First-principles data

| Formula | System | Theory | Remark | Shortest Ti-Ir distance from the solute [Å] | Shortest Ti-O distance from the solute [Å] | Shortest Ti-Al distance from the solute [Å] | Bader charge of the Ti solute [e] | Hirshfeld magnetic moment of the Ti solute [μB] | Voronoi volume of the Ti solute [Å³] |
|---|---|---|---|---|---|---|---|---|---|
| Ti on the Ir site at the coincidence interface between IrAl(110) and O-terminated α-quartz SiO₂(0001) | energetically preferred site, 1.27 nm² of interface per solute atom, 10:6 surface cells matched at 0°, mismatch strain of 1.4% and -0.6% taken up by SiO₂ | DFT-r2SCAN | an idealized interface, with no sites tried inside the SiO2; the partner has distorted; the host has moments that may be an artifact | 2.62 | 2.80 | 3.02 | 1.64 | 0.00 | 17.5 |